With DFT (PBEsol), we obtain for intermetallic CoPtNi6 (Fm-3m, #225) a DOS within ~0.2 eV of E_F of 1.540 states/eV per atom, a spin polarization around the Fermi energy of -76.84 % and a largest atomic spin magnetic moment of 1.851 μ_B.